First-principles data

4H-SiC, vanadium-on-Si substitution complexed with a Cl-on-C substitution, 4H polytype, charge -1, spin 3/2, on the hexagonal site of C and the hexagonal site of Si, about Cs symmetry, nucleus: Cl with 2 Si at 2.19 to 2.20 Å and 1 V at 2.34 Å, part of the defect, 2.34 Å from the atom with the most spin / HSE06 (remark: the sign means little, as η is near 1) / quadrupolar coupling constant C_Q of chlorine-35: 20.5 MHz / quadrupolar asymmetry parameter η_Q: 0.91
clean W(110) surface, surface W atom (bonded to 10 W, and to Co of the adsorbate; level with the adsorbate-free surface's top heavy atom; one of 4 alike) beside the adsorbed product of the step CoCp2 → Co(C5H5)* + C5H5*, surface concentration Γ = 0.88 nm⁻² / r2SCAN on r2SCAN+rVV10 geometries (remark: the product may have lower forms) / ground-state partial charge on W from Bader analysis: 0.11 e / final-state Bader charge of W, including the core-hole charge: -0.51 e / max–min spread in initial-state W 4f7/2 chemical shifts among like atoms: 0.08 eV
Sn_Ti substitutional defect in amorphous Ti47N33O20, averaged over the different sites / r2SCAN (remark: not checked against measurements; a learned potential made the glass; only 2 sites gave a value; sites were chosen for an easy hop of the host's atom) / vacancy binding energy, E_b, with a neighbouring Ti vacancy (positive if attractive): 0.21 eV / E_a(vacancy hop) − E_a(Ti self-hop), from barrier difference minus vacancy binding: -0.57 eV
bare Mo(110), band of the antisymmetric C-H stretch of CH3 bonded to three Mo (the lower in wavenumber of 2 such; one mode per cell) at the reacting site after the step AlMe3 → AlMe2* + Me*, 1.1 nm² cell / rev-vdW-DF2 (remark: not checked against measurements; the product may have lower forms) / surface-normal component of the infrared intensity per cell: 0.0 km/mol
GaAs (gallium arsenide), Mn interstitial, defect charge +2, spin moment 5 μ_B, phonon-electron scattering not included / r2SCAN + T-matrix and Boltzmann transport (remark: this method missed its lab check on dopants that give free carriers; the defect's scattering is probably a little low; leaves out scattering by the defect's spin or reorientation) / lattice thermal conductivity (LTC) with 1 × 10^17 defects/cm^3 at T = 300 K: 42.5 W/m-K / κ_L at 300 K with 1 × 10¹⁸ defects/cm³: 42.3 W/m-K / phononic thermal conductivity at 300 K with 1 × 10¹⁹ defects per cubic centimetre: 40.4 W/m-K / phonon thermal conductivity at 300 K and a defect density of 1 × 10²⁰ cm⁻³: 30.2 W/m-K / lattice thermal conductivity κ_L (300 K, 1e21 defects/cm³): 14.2 W/m-K
O vacancy close to the interface of polar 4H-SiC surfaces with nitrided SiO2, 0.4 Å into the amorphous SiO2 from interface 1, the Si face, (0001), of 4H-SiC against nitrided SiO2, total charge +1, reaction: Si-H-Si → Si-Si + H on a nearby anion / HSE06 (remark: one path at one site in one model; not checked against measurements) / E_a (forward): 1.79 eV / E_a,rev: 1.28 eV / energy difference between final and initial states, E_f − E_i: 0.51 eV
atomic bromine on bare m-HfO2(-111), at an adsorbate coverage of 0.76 per square nanometre / ωB97M-V//r2SCAN+rVV10 (remark: not checked against measurements) / adsorption energy (negative if bound): -0.87 eV / adsorption energy per half Br2 molecule consumed, free Br2 as reference: 0.14 eV
gaseous SbCl3(SMe2)⁻, doublet, anion of: trichloro(dimethyl sulfide)antimony / ωB97X-D3(BJ) / zero-point energy: 2.167 eV
amorphous Ga-Zn oxide (Ga:Zn = 1:5), Zn atom (bonded to 5 O; 3.90 Å from the defect) at an O vacancy (charge 0; the missing O was bonded to 2 Ga and 1 Zn; nearest metals Ga at 1.5 Å, Ga at 1.5 Å, Zn at 2.1 Å, Zn at 3.0 Å and Zn at 3.4 Å) / r2SCAN (remark: such values missed their lab check; a learned potential made the glass; the sign means little, as η is near 1) / ⁶⁷Zn quadrupole coupling C_Q (eQV_zz/h): -18.0 MHz / η_Q: 0.91
clean germanium (100) surface with p(2×2) dimer buckling, gain peak (mostly the rock of CH3 bonded to N; the higher in wavenumber of 2 such) in the infrared difference spectrum (after less before, reacting groups only, field normal to the surface, 20 cm-1 line width) of the step Hf(NMe2)4 → Hf(NMe2)3* + NMe2*, 1.3 nm² supercell / r2SCAN+rVV10 (remark: the product may have lower forms) / harmonic frequency ω: 1276 1/cm
amorphous In-Ga-Zn-O (In:Ga:Zn = 1:1:4), O atom (neighbours Zn at 1.97 Å (which has 3 O), Ga at 1.97 Å (5 O), Zn at 2.03 Å (4 O), In at 2.19 Å (6 O); 2.66 Å from the defect) at an O vacancy with one H 3.4 Å away (charge -1; as H on metal; the missing O was bonded to 1 Ga and 2 Zn; the metals nearest to the vacant site are Zn at 1.6 Å, Zn at 1.7 Å, Zn at 2.1 Å, Zn at 2.2 Å and Zn at 3.3 Å) / LAK on r2SCAN geometries (remark: such values missed their lab check; a learned potential made the glass; it may ionize in a larger cell; metals trap two of the electrons, and in HSE06 such forms are almost never as stable as charge +1; includes a lasting rearrangement of the glass) / C_Q(¹⁷O): -2.39 MHz / η_Q: 0.43
low-cristobalite SiO2(101) (single-silanol coverage: 4.9 nm⁻²), band of the umbrella of CH3 bonded to N (mixed with the antisymmetric deformation of CH3 bonded to N; 7 modes per cell) at the reacting site after the step Mg-O-H* + Hf(NMe2)4 → Mg-O-Hf(NMe2)3* + HNMe2 (earlier: MgCp2 binds at O-H and loses Cp as CpH, then H2O replaces the grafted group's Cp with OH, releasing CpH), 1.6 nm² supercell / PBEsol (remark: such values missed their lab check in r2SCAN+rVV10; the product may have lower forms) / mean harmonic wavenumber weighted by IR intensity: 1389 1/cm